Relaxed structures from a DFT study of an O vacancy near the interface of amorphous HfO2 on monolayer WSe2

They can include metastable forms and reference structures, such as a clean host or a free molecule. Learned potentials proposed many of the starting structures, and made any amorphous part.

A periodic cell (H16Hf100O207Se64W32, charge +2), relaxed in HSE06+D3(BJ):
419
Lattice="13.1978 11.4296 0 -13.1978 11.4296 0 0 0 20.1295" pbc="T T T"
Se -2.864 3.534 1.549
Se 8.675 12.116 1.547
Se 6.986 14.974 1.547
Se 0.404 3.534 1.577
Se 3.673 3.513 1.62
Se -4.549 6.424 1.558
Se -1.231 6.404 1.573
Se 2.041 6.408 1.598
Se 5.31 6.391 1.578
Se -6.187 9.294 1.615
Se -2.875 9.281 1.595
Se 0.4 9.268 1.599
Se 3.659 9.297 1.609
Se 7.017 9.277 1.569
Se 10.327 9.263 1.586
Se -11.159 12.097 1.634
Se -7.866 12.143 1.644
Se -4.529 12.117 1.589
Se -1.236 12.121 1.61
Se 2.029 12.114 1.629
Se 5.328 12.143 1.607
Se 11.975 12.113 1.591
Se -6.208 14.964 1.585
Se -2.855 14.963 1.593
Se 0.404 14.972 1.613
Se 3.663 14.954 1.632
Se -1.227 17.83 1.598
Se 2.043 17.84 1.641
Se 5.296 17.837 1.603
Se -4.535 17.855 1.571
Se 0.411 20.687 1.62
Se -9.539 9.297 1.652
W -1.249 2.593 3.235
W -2.891 5.445 3.194
W 0.387 5.444 3.228
W 3.668 5.439 3.238
W -6.199 5.451 3.194
W -7.859 8.334 3.238
W -4.534 8.323 3.227
W -1.245 8.301 3.243
W 5.338 8.331 3.195
W 8.659 8.323 3.22
W 7.021 11.186 3.211
W 10.309 11.174 3.228
W -4.528 14.027 3.224
W 5.353 14.047 3.246
W 8.664 14.028 3.185
W -6.192 16.89 3.202
W -2.89 16.883 3.227
W 2.024 2.58 3.265
W 2.042 8.313 3.251
W -12.804 11.158 3.283
W -9.508 11.179 3.305
W -6.18 11.193 3.259
W -2.889 11.173 3.259
W 0.394 11.156 3.278
W 3.69 11.174 3.272
W -1.243 14.019 3.268
W 2.031 14.009 3.286
W -7.852 14.051 3.269
W 0.389 16.877 3.27
W 3.676 16.864 3.268
W -1.245 19.731 3.256
W 2.045 19.744 3.295
Se -4.542 6.393 4.839
Se 5.342 6.42 4.818
Se 7.046 14.99 4.843
Se 5.361 17.838 4.846
Se -2.911 3.558 4.857
Se 0.375 3.558 4.9
Se 3.659 3.551 4.898
Se -1.264 6.387 4.883
Se 2.016 6.401 4.876
Se 0.395 9.241 4.919
Se -9.485 9.259 4.939
Se -6.186 9.266 4.887
Se -2.892 9.254 4.901
Se 3.713 9.251 4.888
Se 6.995 9.274 4.855
Se 10.294 9.272 4.892
Se -11.169 12.122 4.945
Se -4.533 12.144 4.909
Se -1.251 12.117 4.925
Se 2.044 12.1 4.939
Se 5.39 12.142 4.897
Se 8.662 12.142 4.862
Se 11.931 12.131 4.906
Se -7.818 12.159 4.935
Se -6.155 15.005 4.86
Se -2.904 14.991 4.893
Se 0.385 14.983 4.929
Se 3.687 14.962 4.914
Se -4.552 17.841 4.857
Se -1.268 17.831 4.914
Se 2.03 17.823 4.923
Se 0.383 20.683 4.936
H -7.249 6.481 7.033
H 5.749 6.778 7.007
H 2.911 17.145 7.149
O -7.778 14.926 7.193
H 2.548 5.527 7.327
O 5.435 14.876 7.286
H -4.717 18.496 7.329
H -4.811 7 7.358
H 0.334 0.364 7.554
O 3.352 6.006 7.559
H 0.26 11.694 7.591
O 0.991 13.585 7.748
O 0.152 22.285 7.723
O 0.846 2.055 7.798
O -2.27 2.63 7.774
O -0.047 10.808 7.811
O 3.555 17.471 7.785
O -6.972 6.199 7.915
O 5.928 6.444 7.895
O 3.221 9.295 7.872
O -2.182 13.815 7.884
O -4.886 7.713 8.001
O 8.364 7.724 8.023
Hf 5.94 13.124 8.015
Hf -7.372 13.241 8.096
O -10.425 9.422 8.213
O -9.24 12.433 8.248
O 4.011 12.411 8.209
O 7.95 12.653 8.302
O -0.082 5.042 8.385
O 1.016 7.748 8.497
O -0.115 16.491 8.537
Hf -0.575 3.189 8.641
Hf 4.8 4.763 8.602
Hf -0.465 14.611 8.613
O 1.068 19.084 8.608
O -7.169 11.197 8.731
Hf 5.063 16.095 8.802
Hf 3.004 7.616 8.867
O -1.379 8.581 8.889
O 5.976 11.152 8.942
O -1.256 20.091 8.914
O 2.999 3.83 9.043
O -2.587 6.296 8.952
Hf 2.428 13.331 9.05
O -2.542 17.895 9.019
O -5.475 13.14 9.074
Hf -10.882 13.331 9.082
Hf 9.781 13.307 9.119
Hf 3.057 18.988 9.108
Hf 0.678 21.076 9.107
O -8.144 8.68 9.158
Hf -9.122 10.533 9.237
Hf 4.05 10.459 9.219
Hf -3.292 8.147 9.311
Hf 0.418 9.623 9.269
O 3.244 15.229 9.325
Hf -3.213 19.777 9.317
Hf -3.217 13.579 9.447
Hf -0.476 6.651 9.479
Hf -6.506 7.522 9.463
Hf 6.785 7.494 9.496
O 5.067 8.574 9.488
O -4.376 15.34 9.455
Hf -0.515 18.176 9.539
O 9.815 11.021 9.565
O 2.073 11.372 9.642
O -7.717 14.448 9.643
O 8.86 15.055 9.616
O 5.873 14.219 9.681
O -5.157 9.275 9.802
O 8.059 9.147 9.901
Hf 7.746 11.157 9.858
O -11.077 11.41 9.88
O 3.954 6.07 10.145
Hf -5.712 11.263 10.092
O 11.558 12.82 10.142
O -6.791 16.869 10.098
O 4.523 17.845 10.087
O 0.804 14.324 10.24
O 0.833 2.867 10.255
O 2.334 9.016 10.343
O -1.94 15.066 10.323
O 6.582 16.692 10.276
O -1.668 3.832 10.429
O -3.748 11.711 10.395
O -1.501 12.745 10.385
Hf -3.23 5.13 10.562
O 1.439 6.183 10.609
Hf -6.021 14.902 10.643
Hf -3.285 16.7 10.573
O -4.376 7.028 10.739
O 1.955 17.663 10.651
O 2.305 20.487 10.663
O -4.412 18.452 10.758
O -0.228 22.033 10.898
Hf 2.284 4.371 10.963
O -0.12 10.711 10.987
O 8.415 12.775 10.967
Hf 7.324 14.721 11.037
O -0.061 8.177 11.05
O 3.051 13.301 11.137
O -9.919 13.581 11.073
Hf 2.287 15.74 11.095
O -2.787 9.12 11.152
O -8.58 10.769 11.246
Hf 11.07 11.151 11.238
O -0.003 19.384 11.193
O -2.705 20.373 11.243
O -1.664 6.258 11.291
O 4.204 10.759 11.344
O -1.611 17.491 11.368
O 6.38 7.743 11.63
O -6.758 7.842 11.568
Hf -2.064 11.129 11.572
O -6.472 12.893 11.614
O 7.029 10.449 11.684
Hf 1.782 11.264 11.719
Hf -0.566 2.682 11.829
Hf 5.113 6.017 11.835
Hf 1.754 7.787 11.92
O -6.003 10.356 11.874
Hf -11.617 10.972 11.86
Hf -0.625 14.057 11.852
O -4.493 15.677 11.907
Hf 5.348 17.47 11.921
O -4.346 4.347 12.088
Hf -4.674 8.668 12.094
Hf 8.416 8.713 12.112
Hf 1.811 19.153 12.159
Hf -8.684 12.693 12.272
O 6.353 13.272 12.26
O -7.046 15.625 12.335
O 3.829 16.144 12.274
O 0.877 4.185 12.405
O 3.63 4.731 12.38
O 3.792 7.775 12.376
Hf 4.446 12.681 12.421
O 0.806 15.646 12.422
Hf 5.231 9.342 12.544
O 3.896 19.253 12.524
Hf -1.399 7.684 12.633
O 11.269 12.67 12.624
O 6.32 15.778 12.646
O 0.765 1.222 12.712
Hf -7.836 9.331 12.673
O 0.764 12.753 12.694
Hf -1.47 19.075 12.667
O 9.364 10.604 12.875
O -1.945 12.689 12.89
O 1.507 9.626 12.95
O -3.77 10.649 13.067
O -10.15 11.599 13.145
Hf 7.665 11.874 13.145
O 1.392 20.888 13.188
Hf -5.469 11.789 13.328
O -1.505 15.139 13.334
O -1.319 3.646 13.441
O 0.554 7.144 13.435
O 2.965 11.692 13.371
O -3.323 8 13.484
O -1.246 9.653 13.501
O 5.574 11.264 13.588
O 0.481 18.415 13.561
O -3.491 19.485 13.575
O 7.075 8.946 13.713
O -7.515 11.385 13.683
O -4.692 13.599 13.681
O 8.623 13.601 13.712
Hf -5.447 15.609 13.713
O -5.966 8.833 13.767
O -1.191 20.807 13.765
O -9.391 13.852 13.892
O 3.782 13.974 13.927
O 5.126 6.205 13.997
Hf 7.956 15.587 13.954
O -5.361 17.613 14.004
O -1.57 6.187 14.109
Hf -0.1 16.47 14.132
O -1.817 17.641 14.139
O 5.425 17.782 14.053
Hf -2.596 2.299 14.235
Hf 0.224 5.045 14.209
O -5.061 6.155 14.219
Hf 4.218 4.325 14.418
Hf -11.222 12.928 14.423
Hf -2.748 13.92 14.376
Hf 4.508 15.794 14.404
Hf 1.954 13.115 14.454
O 2.529 5.536 14.604
O 4.683 8.971 14.564
O 2.939 17.008 14.603
O -8.308 9.036 14.67
Hf 0.514 9.711 14.722
Hf 10.329 9.86 14.825
O 0.592 14.55 14.85
O -3.708 15.726 14.774
O 0.824 3.11 14.873
Hf -2.851 10.043 14.889
Hf 6.501 7.506 15.007
O -6.986 15.18 14.957
O -3.54 4.083 15.108
O 7.633 11.391 15.123
O 10.462 11.916 15.149
Hf -3.588 17.817 15.129
Hf 0.469 20.73 15.142
Hf -3.242 6.423 15.16
Hf 3.297 7.281 15.222
Hf -6.338 7.478 15.219
O -5.455 11.232 15.247
O 6.402 15.323 15.178
Hf 3.69 18.702 15.276
O -11.849 11.215 15.419
O 1.368 11.372 15.389
O -3.023 12.134 15.41
Hf -7.531 10.694 15.635
Hf 5.568 10.74 15.551
O 1.737 8.512 15.731
O 2.311 20.072 15.764
O -1.075 10.44 15.852
O -2.862 8.304 15.953
O -2.876 19.576 16.027
O -1.633 2.484 16.097
O -0.11 16.586 16.137
O -1.16 21.56 16.12
O -1.81 14.128 16.241
O 0.006 5.143 16.268
O 7.88 7.034 16.34
O 5.024 7.082 16.311
O -7.819 7.003 16.438
O 4.249 4.017 16.498
O -10.797 13.469 16.452
O 2.281 13.576 16.47
O 4.335 15.37 16.517
O -4.968 6.864 16.605
O 6.515 9.366 16.626
O -6.516 9.306 16.7
O 6.052 12.504 16.703
O -7.036 12.567 16.672
O 0.12 19.273 16.728
O -2.65 5.557 16.849
O 3.969 11.084 16.815
Hf 0.271 3.154 16.922
O 9.571 10.482 16.935
O -9.087 11.076 16.873
O -4.957 14.239 16.886
Hf 0.219 14.649 16.896
O 2.787 6.626 17.044
Hf 8.26 12.099 16.999
Hf -4.814 12.171 17.008
O 8.159 14.179 16.957
Hf -6.944 14.753 16.954
O -3.419 10.506 17.09
Hf 11.471 11.89 17.051
O -3.468 16.961 17.052
O 3.136 18.018 17.105
Hf -3.065 3.573 17.238
Hf -1.754 11.938 17.178
Hf 6.273 14.844 17.169
O -0.586 7.912 17.367
Hf -11.187 11.582 17.407
Hf 1.969 11.597 17.407
O 0.135 1.099 17.566
O 0.098 12.633 17.588
Hf -3.066 15.057 17.729
O -6.761 16.557 17.846
Hf 1.927 19.484 17.843
Hf 1.481 7.95 17.901
Hf -2.426 8.775 17.905
O 9.991 12.918 17.913
Hf -0.499 17.622 17.906
Hf -2.661 20.28 17.895
Hf 3.26 3.107 18.065
Hf -0.923 5.926 18.078
Hf 4.627 6.454 18.143
Hf 3.235 14.606 18.053
O 6.569 16.543 18.14
O -1.276 3.883 18.241
O -3.176 12.985 18.17
Hf -5.127 17.752 18.19
O 1.365 9.951 18.264
O 1.445 15.343 18.263
O -1.247 15.637 18.281
Hf 4.901 17.867 18.286
O 1.515 21.383 18.317
O 1.448 3.66 18.396
Hf 5.058 11.941 18.447
Hf -4.778 6.538 18.527
Hf -8.059 11.974 18.472
Hf 6.887 9.341 18.591
O 7.306 11.373 18.593
O -5.818 11.453 18.578
O -7.912 14.048 18.603
O 8.734 8.303 18.663
Hf -6.174 9.421 18.674
O -1.359 10.419 18.653
O 11.581 10.473 18.724
O 5.226 14.001 18.688
O -1.917 18.687 18.706
O -4.335 8.591 18.781
H -0.395 10.279 18.761
O -10.017 12.577 18.797
O 3.096 12.612 18.765
O -4.076 4.553 18.877
O -2.571 6.952 18.86
O 6.319 7.406 18.854
O 3.485 8.013 18.922
O 0.745 6.513 19.017
O -6.606 7.454 19.025
O 1 18.172 18.981
O 3.809 19.51 18.963
H -0.707 21.764 19.019
O 3.595 4.963 19.121
H 3.945 8.84 19.187
H -8.949 8.922 19.244
O 5.146 10.09 19.193
O -4.353 15.977 19.156
O 3.701 16.401 19.163
H 2.674 5.248 19.272
O -7.935 10.174 19.299
H 2.806 16.772 19.264
H 8.521 15.43 19.384
H -4.905 15.504 19.79

A periodic cell (H16Hf100O207Se64W32, charge +1, net moment 1 μB), relaxed in HSE06+D3(BJ):
419
Lattice="13.1978 11.4296 0 -13.1978 11.4296 0 0 0 20.1295" pbc="T T T"
Se -4.563 6.409 1.541
Se -6.225 14.954 1.544
Se 6.966 14.952 1.548
Se -4.554 17.841 1.546
Se -2.88 3.519 1.554
Se 0.382 3.522 1.581
Se 3.646 3.504 1.608
Se -1.251 6.389 1.567
Se 2.016 6.399 1.601
Se 5.286 6.391 1.569
Se -9.565 9.28 1.629
Se -6.21 9.272 1.58
Se -2.894 9.262 1.58
Se 0.384 9.253 1.6
Se 3.642 9.291 1.618
Se 7.003 9.274 1.574
Se 10.309 9.258 1.579
Se -11.186 12.088 1.625
Se -7.893 12.125 1.612
Se -4.543 12.103 1.56
Se -1.248 12.107 1.603
Se 2.012 12.094 1.633
Se 5.309 12.124 1.615
Se 8.654 12.1 1.554
Se 11.949 12.1 1.593
Se 3.644 14.929 1.623
Se -2.878 14.95 1.564
Se 0.382 14.954 1.601
Se -1.243 17.813 1.586
Se 2.012 17.823 1.619
Se 5.274 17.815 1.581
Se 0.385 20.674 1.607
W -1.268 2.577 3.239
W -6.217 5.44 3.18
W -2.911 5.434 3.193
W 0.363 5.43 3.234
W 3.654 5.424 3.231
W -7.883 8.317 3.21
W -4.558 8.307 3.208
W -1.267 8.285 3.235
W 5.322 8.321 3.201
W 8.644 8.309 3.211
W -6.2 11.176 3.222
W -2.911 11.159 3.239
W 7.002 11.173 3.222
W 10.289 11.158 3.234
W -7.868 14.036 3.239
W -4.554 14.015 3.195
W 5.331 14.031 3.247
W 8.646 14.013 3.189
W 3.65 16.849 3.247
W -6.215 16.872 3.176
W -2.91 16.864 3.205
W -1.267 19.714 3.245
W 2.008 2.567 3.264
W 2.025 8.302 3.26
W -12.826 11.142 3.276
W 0.373 11.142 3.28
W -9.529 11.161 3.283
W 3.671 11.162 3.284
W -1.269 14.007 3.254
W 2.008 13.994 3.28
W 0.365 16.858 3.258
W 2.022 19.727 3.276
Se -4.569 6.385 4.83
Se 5.334 6.4 4.814
Se -6.179 14.988 4.836
Se 7.025 14.985 4.837
Se -4.572 17.817 4.833
Se 5.335 17.826 4.821
Se -2.93 3.545 4.862
Se 0.358 3.542 4.902
Se 3.658 3.532 4.891
Se -1.289 6.377 4.884
Se 2.004 6.379 4.879
Se -9.504 9.242 4.917
Se -2.921 9.243 4.884
Se 0.367 9.227 4.917
Se 3.696 9.237 4.908
Se 10.277 9.25 4.889
Se -6.214 9.255 4.858
Se 6.985 9.255 4.859
Se -11.181 12.101 4.934
Se -7.833 12.14 4.902
Se -4.56 12.129 4.877
Se -1.282 12.107 4.915
Se 2.019 12.093 4.942
Se 5.37 12.133 4.907
Se 8.644 12.13 4.873
Se 11.916 12.112 4.908
Se -2.936 14.976 4.872
Se 0.357 14.966 4.921
Se 3.663 14.955 4.907
Se -1.293 17.81 4.9
Se 2.006 17.808 4.902
Se 0.364 20.663 4.924
H 5.898 6.61 7.031
H -7.381 6.68 7.04
H 2.828 5.775 7.101
H 2.858 17.181 7.125
O -7.777 14.877 7.247
H -4.695 7.001 7.331
O 5.46 14.878 7.257
H -4.723 18.463 7.314
H 0.373 0.356 7.53
H 0.373 11.779 7.542
O 3.528 6.113 7.669
O 0.126 10.858 7.715
O 3.543 17.538 7.7
O 0.142 22.292 7.708
O 0.958 2.102 7.756
O -2.199 2.497 7.829
O 0.97 13.515 7.767
O -2.223 13.96 7.798
O -7.062 6.331 7.881
O 6.161 6.28 7.9
O -4.772 7.682 8.008
O 8.389 7.719 7.985
Hf -7.275 13.185 8.094
Hf 5.981 13.176 8.088
O -10.379 9.376 8.188
O 2.814 9.43 8.19
O -9.177 12.403 8.272
O 4.04 12.419 8.277
O -0.066 5.047 8.489
O 7.988 12.784 8.453
O -0.11 16.464 8.501
Hf -0.496 3.183 8.607
O 1.055 7.682 8.551
O -5.284 12.87 8.649
Hf -0.484 14.58 8.604
O 1.044 19.101 8.551
Hf 4.937 4.726 8.703
Hf 5.008 16.15 8.713
O -7.174 11.114 8.841
O -1.26 8.623 8.929
O 6.038 11.184 8.941
O -1.263 20.057 8.899
O -2.492 6.349 9.039
O -2.522 17.819 9.033
Hf 3.021 7.569 9.076
Hf 0.672 9.656 9.108
Hf -10.802 13.337 9.07
Hf 2.415 13.335 9.092
O 3.191 15.236 9.13
Hf 2.99 18.945 9.119
Hf 0.642 21.076 9.105
O 3.12 3.848 9.152
Hf -3.174 8.193 9.331
O -8.193 8.516 9.335
O 5.047 8.606 9.255
Hf -9.127 10.472 9.258
Hf 4.091 10.517 9.279
Hf 9.922 13.433 9.336
Hf -3.239 13.513 9.336
Hf -3.197 19.684 9.294
Hf -6.367 7.484 9.476
Hf 6.802 7.502 9.466
Hf -0.429 6.688 9.565
O -4.434 15.194 9.62
O 8.792 15.161 9.624
Hf -0.461 18.121 9.556
O 9.861 11.185 9.715
O -7.493 14.364 9.682
O 5.848 14.364 9.69
O -5.056 9.193 9.829
O 8.094 9.185 9.833
O -11.077 11.416 9.803
O -3.431 11.401 9.849
O 2.119 11.415 9.827
Hf -5.464 11.178 9.871
Hf 7.812 11.219 9.876
O 4.223 6.226 10.133
O 0.818 2.858 10.231
O -1.359 12.774 10.17
O 0.867 14.389 10.219
O -6.698 16.834 10.221
O 6.493 16.952 10.176
O 4.071 17.453 10.224
O -1.508 1.319 10.319
O -1.866 3.642 10.318
O -1.924 15.053 10.324
Hf -3.245 5.162 10.618
O 1.706 6.211 10.6
O 2.28 9.027 10.619
Hf -3.271 16.632 10.602
O 1.649 17.686 10.61
O 2.256 20.489 10.618
O -4.41 18.454 10.707
O -4.357 7.035 10.757
O -0.128 10.562 10.922
O -0.158 22.013 10.907
Hf 2.295 4.299 11.034
Hf 7.321 14.736 11.034
Hf -6.005 14.922 10.951
Hf 2.399 15.804 10.999
O 8.385 12.864 11.092
O -9.989 13.575 11.108
O 3.207 13.584 11.118
O -0.041 8.001 11.197
O -2.702 9.03 11.224
O -0.078 19.452 11.191
O -2.715 20.394 11.205
O -8.816 10.775 11.307
O 4.308 10.769 11.348
Hf -1.999 11.158 11.304
O -1.61 6.078 11.403
Hf 11.136 11.079 11.364
O -1.619 17.489 11.39
O 6.394 7.844 11.551
O -6.794 7.859 11.585
O -6.075 10.489 11.702
O 7.084 10.488 11.69
Hf -0.605 2.596 11.813
Hf -11.526 11.01 11.813
Hf -0.514 14.086 11.785
Hf 5.211 6.098 11.903
Hf 1.701 10.949 11.852
Hf 5.239 17.501 11.899
O -4.339 4.341 12.124
Hf 1.76 7.702 12.125
Hf 8.464 8.729 12.06
Hf -4.714 8.758 12.095
O -6.744 13.22 12.056
O -4.417 15.789 12.089
Hf 1.718 19.179 12.119
O 3.721 4.755 12.34
O 6.285 13.325 12.284
O 0.821 4.177 12.377
Hf -8.743 12.715 12.356
Hf 4.381 12.717 12.422
O 0.906 15.654 12.387
O 3.78 16.122 12.403
O 3.859 7.806 12.467
O 6.355 15.881 12.507
O 3.826 19.252 12.455
Hf -7.913 9.371 12.606
Hf 5.308 9.375 12.607
O -1.961 12.715 12.619
O -6.963 15.811 12.58
O 0.76 1.231 12.652
Hf -1.462 7.65 12.673
O 0.749 12.652 12.656
Hf -1.489 19.065 12.667
O 11.264 12.627 12.79
O 9.378 10.647 12.886
O -3.828 10.647 12.952
Hf 7.636 11.945 13.124
O 1.407 9.437 13.176
Hf -5.529 11.882 13.221
O 1.361 20.941 13.157
O -1.482 3.69 13.31
O -10.215 11.623 13.271
O 2.943 11.599 13.344
O -1.383 15.117 13.334
O 0.461 6.983 13.538
O -3.448 19.438 13.488
O -3.433 8.086 13.559
O -7.584 11.326 13.625
O 5.606 11.292 13.62
O 0.452 18.498 13.576
O 7.177 8.909 13.682
O -6.051 8.962 13.719
O -4.592 13.634 13.716
O -1.288 20.933 13.662
O -1.197 9.451 13.755
O 8.545 13.684 13.788
O -9.441 13.908 13.921
Hf -5.329 15.618 13.926
Hf 7.851 15.665 13.935
O 3.684 13.902 13.989
Hf -0.042 5.006 14.098
O -5.221 6.235 14.136
O 5.283 6.317 14.059
Hf 0.057 16.46 14.143
O -5.199 17.61 14.117
O -1.739 17.596 14.148
O 5.228 17.742 14.067
O -1.785 6.201 14.156
Hf -2.624 13.807 14.23
Hf -2.689 2.387 14.275
Hf 4.355 4.355 14.395
Hf -11.282 12.984 14.425
Hf 4.272 15.782 14.438
Hf 1.868 12.953 14.469
O 2.784 5.582 14.615
O -8.404 9.021 14.628
O 4.865 8.99 14.626
O 2.68 17.023 14.605
O 0.657 3.085 14.803
Hf -2.869 9.95 14.815
Hf 10.245 10.035 14.793
O 0.683 14.541 14.854
Hf 0.353 20.879 15.031
Hf 6.682 7.536 15.095
Hf -6.586 7.557 15.091
Hf 0.416 9.342 15.145
O 7.692 11.343 15.104
O -2.69 11.994 15.133
O -6.908 15.257 15.097
O 6.233 15.291 15.06
O -3.601 15.626 15.126
O -3.594 4.263 15.151
Hf -3.461 6.485 15.206
O -5.544 11.439 15.192
Hf -3.425 17.903 15.156
Hf 3.569 7.281 15.27
O 10.178 12.081 15.326
Hf 3.478 18.723 15.258
O -11.931 11.263 15.406
O 1.231 11.243 15.454
Hf 5.64 10.729 15.567
Hf -7.605 10.768 15.591
O 2.236 8.671 15.787
O 2.019 20.006 15.771
O -3.004 19.77 15.924
O -2.957 8.288 16.035
O 11.955 10.358 15.983
O -1.719 2.583 16.117
O -0.077 5.138 16.098
O -1.707 14.026 16.108
O -1.21 10.176 16.172
O -0.043 16.604 16.169
O 2.294 2.092 16.441
O -8.032 7.121 16.41
O 5.256 7.092 16.423
O -5.199 18.287 16.448
O 4.258 3.967 16.504
O -5.269 6.953 16.46
O 2.293 13.501 16.482
O 4.229 15.41 16.538
O 6.697 9.357 16.603
O 6.089 12.565 16.645
O -0.003 7.849 16.656
O -6.598 9.402 16.655
O -7.152 12.561 16.735
O -9.206 11.098 16.829
O 4.041 11.08 16.823
Hf 0.224 3.211 16.87
Hf 8.32 12.197 16.927
O -5.08 14.27 16.937
O 8.136 14.273 16.863
Hf 0.235 14.637 16.919
O -0.352 19.455 16.88
O -3.628 10.632 16.991
O 3.021 6.582 17.092
Hf -1.776 11.984 17.065
Hf -4.961 12.193 17.072
Hf -7.003 14.834 17.106
Hf 6.198 14.792 17.05
O -2.968 17.216 17.059
O 2.924 18.025 17.076
O -3.122 5.821 17.155
O 9.643 10.583 17.154
Hf 11.389 11.997 17.154
Hf -3.105 3.722 17.31
Hf -3.11 15.122 17.267
Hf -11.267 11.603 17.392
Hf 1.956 11.57 17.412
O 0.081 1.191 17.583
O 0.081 12.601 17.586
Hf -0.736 6.187 17.825
Hf 1.769 8.007 17.831
Hf 1.642 19.435 17.838
Hf -2.369 20.309 17.795
Hf -2.625 8.978 17.914
Hf -0.837 17.522 17.922
O -3.235 13.055 17.951
O 9.963 13.104 18.014
O 6.446 16.568 17.991
Hf 3.202 3.149 18.054
O -1.29 4.152 18.128
Hf 3.213 14.529 18.089
O -6.716 16.572 18.06
Hf 4.782 6.479 18.249
O -1.302 15.498 18.18
Hf 4.69 17.884 18.218
O 1.412 3.797 18.317
Hf -5.083 6.391 18.314
O 1.394 9.939 18.286
Hf -4.995 17.875 18.335
O 1.381 21.393 18.28
Hf 5.099 11.927 18.429
O 1.42 15.175 18.382
O 7.332 11.477 18.534
Hf -8.169 11.959 18.475
O 8.885 8.383 18.606
Hf -6.272 9.393 18.63
Hf 7.104 9.433 18.559
O -5.914 11.439 18.649
O 5.234 14.004 18.649
O -4.426 8.394 18.696
O 11.775 10.518 18.688
O -7.999 14.029 18.684
O -1.832 7.494 18.825
O -1.64 10.619 18.764
O 3.13 12.549 18.792
O -10.12 12.598 18.778
O 0.835 6.628 18.871
O -6.805 7.449 18.939
O 6.504 7.492 18.927
O -4.167 16.015 18.939
O 0.782 18.044 18.893
O -1.979 18.782 18.931
O 3.558 19.479 18.948
H -0.474 21.826 18.867
O -4.248 4.545 18.964
O 3.675 8.084 18.959
H -0.725 10.469 19.038
O 3.638 4.974 19.139
H 2.728 5.308 19.232
H -9.171 8.882 19.193
H 4.18 8.913 19.173
O -8.044 10.105 19.21
O 5.289 10.094 19.18
O 3.611 16.382 19.152
H 2.692 16.684 19.265
H 8.436 15.394 19.532
H -4.689 15.452 19.518
